- LiLaSn2O6 [I-42m]: DFT-PBE (remark: doubtful) hole mass (harmonic mean over directions) 1.934 m_e
- CdMgCl4 [I-4]: MACE-MPA-0 (machine-learned potential) (remark: doubtful: it relaxed to a cell whose proportions differ from the given one's by over 8%) elastic constant C44 4.21 GPa
- WGeO4 [P4/mmm, no. 123]: DFT-PBEsol density of states within about 0.2 eV of the Fermi level 0.530 states/eV per atom
- alpha-SnO [P4/nmm], +2% biaxial strain in the (001) plane, other dimensions held: vdW-DF (remark: doubtful: it relaxed to a cell whose proportions differ from the given one's by over 8%) energy relative to the unstrained cell 6.981 meV/atom, mean in-plane stress, positive in tension 2.467 GPa
- K2MnO2 [Ibam, no. 72]: PBE+U energy of formation -1.64 eV per atom
- ZnCd3Te4 [P-43m, no. 215], -3.6% uniaxial strain along [110]: DFT-PBE energy relative to the unstrained cell 5.978 meV/atom, uniaxial stress, positive in tension -1.579 GPa
- GeTiO4 [P6_3mc, no. 186]: r2SCAN+D3(BJ) volume 22.5 Å³ per atom
- Y2GaN3 [Cm]: DFT-PBEsol calculated band gap 1.66 eV